Calculated properties

- In4Ga3Sb7 in #44, neutral Sb monovacancy (V_Sb) (site 7 of 7), 28-atom supercell, referenced to the pure elements: r2SCAN+D4 (remark: doubtful: it includes the strain energy of another functional's geometry) E_form 2.67 eV